First-principles data

crystal & case & method & remark & ΔE_ads (negative means binding) [eV] \\
\hline
MeNH2 adsorbed on Si(100)-(2×1), with one Cl on each dimer atom & coverage 0.85 per nm², intact & RPBE-D3//r²SCAN+rVV10 & not checked against measurements & -0.15 \\